Simulation summary

Ni interstitial in a-Y2Si2O7 (charge +2, Fermi level at mid-gap, mean over cells' lowest sites) was studied in PBEsol on r2SCAN geometries (remark: not checked against measurements; a learned potential made the glass), where its solution energy with bulk nickel as the reference state equals 2.43 eV and its solution energy with a gas-phase Ni atom as reference equals -3.03 eV.
The reaction Si-O + H2S → Si-SH + H-O of one molecule with one Si-O bond in organosilicate glass (SiCOH) with 25% of the bridging O atoms replaced by CH2 (Si32C16O48H32 supercell) (at one 1.62 Å bond picked as typical, with the attacked Si bonded to 4 O, and the leaving O to 2 Si at an angle of 136° to the bond) was studied in PBE0-D3(BJ) on r2SCAN+rVV10 geometries (remark: barely checked against measurements; the glass is a bond-switching model; probably about 0.2 eV too low, to judge by coupled cluster on molecules; leaves out any barrier to the bond's final parting), where its reaction barrier measured from the free molecule and the empty glass equals 2.18 eV and its activation energy relative to the molecule's lowest-energy state next to the bond equals 1.86 eV.
Within PBEsol on r2SCAN geometries, Ag diffusion via vacancies in trimolybdenum silicide (space group Pm-3n, no. 223) (on Mo's site, paired with a vacancy of Mo) (remark: the same calculation in r2SCAN missed its lab check; an upper bound) is found to have an E_a for diffusion at constant c_v of 1.89 eV.
Within rev-vdW-DF2, the band of the W-C stretch of C bonded to O and W (2 modes per cell) at the reacting site before the step W(CO)5* → W(CO)4* + CO* (earlier: W(CO)6 dissociates at its bond to CO) on bare Ru(0001) (1.0 nm² cell) (remark: not checked against measurements) is found to have a surface-normal component of the infrared intensity per cell of 4.9 km/mol.
Within LC-ωPBE-D3(BJ)/SMD//B3LYP-D4, the aqueous oxidation of the Si-P bond of SiH2(OH)-PH2 (a cluster model of phosphorus-doped silicon) by H2SO5 (3 further explicit waters, etchant at 1 mol/L, its parts already together, multistep oxidation) (remark: this method missed its lab check) is found to have a G_rel of the reactant complex (RC) at 25 °C, with the infinitely separated reactants set to zero of 15.7 kJ/mol, a Gibbs energy of the first transition state relative to the separated reactants (P-O forms, O-O breaks and H transfer, 25 °C) of 101.3 kJ/mol, a Gibbs energy of the first intermediate relative to the separated reactants (with the bond whole after the oxidant has split, 25 °C) of -330.6 kJ/mol, a Gibbs energy of the second intermediate relative to the separated reactants (with the bond whole after the oxidant has split, 25 °C) of -343.6 kJ/mol, a ΔG‡ of TS3 for Si–O formation with H transfer at 25 °C, measured from the separated reactants of -330.7 kJ/mol and a Gibbs energy of the third intermediate relative to the separated reactants (adduct after the oxidant has split, 25 °C) of -353.5 kJ/mol.
A surface P atom (bonded to 3 In, and to F of the adsorbate; 0.5 Å below the adsorbate-free surface's top heavy atom) beside reacted SF6 (split into F3S (with no bond to the surface), 2 × F (on In) and F (on P)) on bare InP(110) (coverage 0.68 per nm²) was studied in HSE06 ΔSCF on r2SCAN+rVV10 geometries (remark: its lab check passed, but had no case like this; other products may be lower), where its P 2p3/2 BE (vs. E_vac of the adsorbate-free surface, one-point calibration to experiment) equals 135.25 eV and its P 2p3/2 core-level shift with respect to the substrate line equals 1.91 eV.
Within r2SCAN+rVV10, the etch step F(g) → F (on the site's neighbour Si), with the surface's Si-Si parted (the first reaction of F• near the Si-Si back bond of (*Ge)(*Si)(*SiF)SiF; Ge in place of one of the site's Si neighbours) on Si(100)-(2×1), with one F on each dimer atom (1.18 nm² cell) (remark: its k-points omit Γ, so the gap may be too wide) is found to have a highest occupied level of the slab relative to the vacuum level before reaction of -6.74 eV and a vacuum-aligned LUMO level of the starting slab of -5.31 eV.
Within HSE06, an O vacancy with added NH near the interface of SiO2 on relaxed Si0.25Ge0.75(001) (0.0 Å into the amorphous SiO2 from interface 1) (remark: one site in one model; the passivant doesn't stay bonded at the defect; its rebonding leaves an atom further out short of a bond; not checked against measurements) is found to have a binding energy (positive if bound) relative to a free NH radical, charge -1 before and after of 5.52 eV and a binding energy (positive if bound) relative to a free NH radical, charge -2 before and after of 6.18 eV.
Within r2SCAN, a-In-Ga-O (In:Ga = 2:1) containing an O_i defect (charge -1, with O bonded to Ga at 1.94 Å, In at 2.36 Å, In at 2.45 Å) (remark: a learned potential made the glass) is found to have a net Bader charge of that oxygen atom of -0.92 e.
Ni diffusing interstitially in dicopper oxide (space group Pn-3m, no. 224) (path: the lowest for long-range travel, charge +1) was studied in HSE06 (remark: a rival form or path lies close; the supercell may bias an open shell's anisotropy; not checked against measurements), where its dE_m/dε for in-plane biaxial strain, (001) plane (ε > 0 in tension, min. over orientations) equals 12 meV/%, its highest slope of migration energy vs. tensile biaxial strain in the (001) plane among hop orientations equals 19 meV/%, its smallest signed change in migration barrier per unit tensile strain over all orientations, uniaxial stress along [110] equals -9 meV/% and its highest change in migration barrier per unit tensile strain over all orientations, uniaxial stress along [110] equals 17 meV/%.
Within ωB97M-V/SMD//B3LYP-D4, Zn-O bond cleavage in Zn(OH)(H2O)2-OGa(OH)2(H2O) (a cluster model for In, Ga, Zn or Sn oxides such as IGZO or ITO) by aqueous H3PO4 (3 further explicit waters, etchant at 1 mol/L, a path on which the metal first binds the new group) (remark: this method missed its lab check; includes the metal's uptake of water; the metal may hold too few waters; forms with a further bridge, which can be much lower, were left out) is found to have an electronic energy change from the separated reactants to the first transition state (forming the Zn-O bond) of -133.6 kJ/mol and an E_elec(PC) rel. to isolated reactants of -139.9 kJ/mol.
Hf_Si near the o-Hf0.5Zr0.5O2(100)/a-SiO2 interface (1.2 Å into the amorphous SiO2 from interface 2, at a site bonded to 4 O, Fermi level at the VBM of orthorhombic Hf0.5Zr0.5O2, against hcp Hf and Si) was studied in HISS (remark: one site in one model; its rebonding leaves an atom further out short of a bond; a hybrid's energy for a metal is a doubtful reference; not checked against measurements), where its defect formation energy in charge state +2 equals -5.04 eV and its defect formation energy in charge state +1 equals -3.04 eV.
Ti interstitial in a-Ga2O3 (charge +4, mean over cells' lowest sites) was studied in r2SCAN (remark: a learned potential made the glass), where its net atomic charge of Ti from Bader analysis equals 2.34 e and its total magnetization equals 0.0 Bohr magnetons.
The metal atom (of those within 4 Å) whose 1s level changes most at an O vacancy (charge +2) in low-density a-InGaZnO4 (ρ = 5.53 g/cm³) was studied in LAK ΔSCF on r2SCAN geometries (remark: not checked against measurements; a learned potential made the glass; without the cell's charged background, about 0.2 eV higher per unit of positive charge; some sites include a lasting rearrangement of the glass), where its mean shift in Zn 2p core-electron binding energy (ΔCEBE) across 9 sites where the atom is zinc, measured from that element's average in the defect-free film equals 0.72 eV, its minimum Zn 2p core-level binding-energy shift over 9 Zn sites (relative to the Zn mean in the defect-free film) equals -0.22 eV, its E_b(Zn 2p, highest of 9 Zn sites) − E_b(Zn 2p, defect-free film mean) equals 1.14 eV and its ΔE_B(Zn 2p) relative to the Zn average in the defect-free film (mean of the 6 sites coordinated to 3 O) equals 0.92 eV.
Within transition-state theory on r2SCAN+rVV10, an adsorbed Ru monomer on ML 1T-PtSe2 (remark: this method missed its lab check on barriers; may depend on the cell and k-mesh; the prefactor is assumed, and may be tenfold off) is found to have a single-path hopping rate in the most favorable direction at 25 °C of 0.14 s⁻¹, a single-path hopping rate in the most favorable direction at 100 °C of 95 s⁻¹, a single-path hopping rate in the most favorable direction at 250 °C of 180000 s⁻¹ and a single-path hopping rate in the most favorable direction at 400 °C of 1.3e+07 s⁻¹.
Within PBEsol, intergranular diffusion of O along the Σ9 (221)[1-10] symmetric tilt boundary in fcc Ir (remark: the same calculation in r2SCAN missed its lab check) is found to have a Q ∥ [1-10] (incl. any defect formation) of 0.20 eV, a Q ∥ [11-4] (incl. any defect formation) of 2.09 eV, an activation energy in the easiest direction minus the bulk value of -2.45 eV and a Q_gb,min − Q_bulk + E_seg of -3.44 eV.
Within PBEsol ΔSCF on r2SCAN+rVV10 geometries, a C atom (bonded to H, 2 C and Al; one of 3 alike) of intact adsorbed Al(iPr)3 on (101) surface of α-cristobalite SiO2 with a single-silanol density of 4.9 nm⁻² (coverage 0.61 per nm²) (remark: its lab check passed, but had no case like this) is found to have a C 1s BE (vs. E_vac of the adsorbate-free surface, one-point calibration to experiment) of 288.61 eV.
the gas-phase protolysis Co(CH2CHCH2)(CO)3 + HN(CH3)2 → Co(N(CH3)2)(CO)3 + CH3CHCH2 was studied in r2SCAN-D4//ωB97X-D3(BJ) (remark: the same calculation in ωB97M-V missed its lab check on transition metals' reaction enthalpies; a ground state's spin is unsure), where its enthalpy of reaction at 298 K equals 84.4 kJ/mol.
Within rev-vdW-DF2, Mn adatom on a freestanding 2H-WSe2 monolayer (remark: not checked against measurements) is found to have a binding energy of the free neutral atom to the sheet (positive if bound) of 0.47 eV.
Nb on W's site beside F on S's site in free-standing monolayer 2H-WS2 was studied in rev-vdW-DF2 (remark: a lower bound, as the guest's own compounds aren't counted; not checked against measurements), where its energy of formation of the uncharged defect in tungsten-rich conditions, with niobium referred to body-centred cubic Nb and fluorine to gaseous F2 equals -3.56 eV and its energy of formation of the uncharged defect in sulfur-rich conditions, with niobium referred to body-centred cubic Nb and fluorine to gaseous F2 equals -4.81 eV.
Within r2SCAN+rVV10, the reaction 1/2 S2(g) → S(surface) on initially bare NiSi(010), in the setting Pnma, whose b is the shortest axis, after adsorbing 10.6 S per nm² (1.13 nm² cell) (remark: not checked against measurements; a rebuilt layer, which a real surface needn't reach; the starting surface has a lower form) is found to have an avg. reaction energy, zero to current coverage of -2.04 eV and an average reaction energy from 7.1 per nm² to this coverage of -1.09 eV.
An O atom (neighbours Ga at 1.84 Å (which has 4 O), Zn at 1.99 Å (3 O), In at 2.14 Å (5 O); 2.62 Å from the defect) at an O vacancy with one H 2.3 Å away (charge -1; as H on metal; the missing O was bonded to 2 In and 1 Zn; the metals nearest to the vacant site are In at 1.6 Å, In at 1.8 Å, Zn at 2.3 Å, Zn at 2.8 Å and Zn at 3.3 Å) in amorphous multicomponent oxide with In, Ga and Zn cations in a mole ratio of 2:1:2 was studied in HSE06 ΔSCF on r2SCAN geometries (remark: not checked against measurements; a learned potential made the glass; metals trap two of the electrons, and in HSE06 such forms are almost never as stable as charge +1; without the cell's charged background, about 0.2 eV higher per unit of positive charge), where its O 1s core-level shift (CLS) from the mean O binding energy in the pristine film equals -0.17 eV.
a near-interface Si dangling bond backed by three O, SiO2 on Si0.5Ge0.5(001) strained to Si (3.6 Å into the amorphous SiO2 from interface 2, total charge 0, reaction: Si-H + HF → Si-F + H2) was studied in r2SCAN + transition-state theory with a kT/h prefactor (remark: one path at one site in one model; not checked against measurements), where its log10 k_r (s⁻¹, ZPE-corrected, T = 125 °C) equals -21.4 and its log10 k_r (s⁻¹, ZPE-corrected, T = 400 °C) equals -7.1.
*HCHO → *CH2 + *O on C6H6*-precovered Mo(110), 1.7 C6H6* nm⁻² (1.75 nm² cell) was studied in rev-vdW-DF2 (remark: this method missed its lab check on clean surfaces' barriers; any barrier to entering the layer is left out), where its TS energy vs. gas-phase reactant equals -1.96 eV.
Within r2SCAN, the Co_{La} defect in hexagonal lanthanum(III) oxide (net spin 3 μB at charge -1 and 2 μB at charge -2, in a metastable form at charge -2) (remark: it has rearranged away from the named sites; one vibration describes it poorly; from an extrapolated curve; such values missed their lab check) is found to have a Huang–Rhys factor S for relaxation in charge state -2 from the geometry of charge state -1 of 65.
the aqueous-phase deprotonation step [Ta(C3H2O4)(C3H3O4)(OH)2(H2O)] → [Ta(C3H2O4)(C3H3O4)(OH)3]⁻ + H⁺ (ligand, in any protonation state: malonate) was studied in PBE0-D3(BJ)/SMD//B3LYP-D4 with 12 explicit outer waters (remark: the same calculation in ωB97M-V/SMD missed its lab check; the method's mean absolute error on like measurements is 2.2 log units), where its pK_a at 25 °C equals -2.1.
O vacancy with added S near the amorphous Al2O3/amorphous InGaZnO4 interface (0.6 Å into the amorphous Al2O3 from interface 1) was studied in r2SCAN (remark: one site in one model; a lower structure may be missing; the passivant doesn't stay bonded at the defect; includes a wider rearrangement of the stack; an unsure charge correction; its depth differs with its charge; not checked against measurements), where its E_b(S) at E_F = E_V of a-InGaZnO4 (vs. free S atom, E_b > 0 means bound) equals 3.28 eV.
Within HSE06 ΔSCF on r2SCAN+rVV10 geometries, a surface O atom (bonded to 2 Al; 4.8 Å below the adsorbate-free surface's top heavy atom) beside the adsorbed product of the step O-H* + InMe3 → O-InMe2* + CH4 on amorphous Al2O3 bearing 7.2 OH groups per square nanometer (coverage 0.90 per nm²) (remark: its lab check passed, but had no case like this; one small patch, and a learned potential made the glass; the surface is metastable, as it has a lower form; the product may have lower forms) is found to have an O 1s BE (vs. E_vac of the adsorbate-free surface, one-point calibration to experiment) of 534.64 eV and an O 1s core-level shift with respect to the substrate line of -1.35 eV.
a TaF5 adsorbate on Al-terminated Al3Ta(110) bearing 17.2 H atoms nm⁻² (1.4 nm² cell) was studied in r2SCAN+rVV10//rev-vdW-DF2 (remark: the same calculation in rev-vdW-DF2 missed its lab check on clean surfaces; the surface itself rearranges; the search may have missed a lower arrangement of the layer; may include a further rebuilding of the surface; it binds differently on the clean surface), where its shift in adsorption energy vs. the clean surface (positive if weaker) equals 0.87 eV.
Within PBEsol, randomly distributed Zr vacancies in dizirconium silicide (space group I4/mcm, no. 140) (6.2 per 100 lattice sites, or 9% of the Zr sites, begun with parallel moments) (remark: from only one cell; not fully relaxed; relaxed without spin) is found to have a minimum interatomic distance r_min for Si-Si pairs of 2.55 Å, a d_min(Si–Zr) of 2.68 Å and a minimum interatomic distance r_min for Zr-Zr pairs of 2.87 Å.
interstitial hydrogen near the HfO2/Ge(001) heterointerface (3.8 Å into the amorphous HfO2 from interface 1, the upper (001) face of Ge against HfO2, bonded to 1 O at charge +1, bonded to 3 Hf at charge -1) was studied in HSE06 (remark: one site in one model; one charge is only metastable; includes a wider rearrangement of the stack; its rebonding leaves an atom further out short of a bond; its depth differs with its charge; this method missed its lab check), where its defect level (+1/-1) above E_V of a-HfO2 equals 3.08 eV and its E_CBM(a-HfO2) − ε(+1/-1) equals 2.48 eV.
Within r2SCAN on HSE06 geometries, Al on Y's site next to Ge on Y's site in cubic Y2O3 (space group Ia-3) (charge 0, spin 1/2, on the Y site with 6 O at a mean 2.28 Å and the Y site with 6 O at a mean 2.28 Å, about C1 symmetry, nucleus: O with 1 Ge at 1.82 Å and 2 Y at 2.25 to 2.32 Å, 1.82 Å from the atom with the most spin) (remark: this charge is never the stable one) is found to have a ¹⁷O nuclear quadrupole coupling e²Qq/h of -5.28 MHz and a net spin within the atom's Voronoi cell of 0.088 electrons.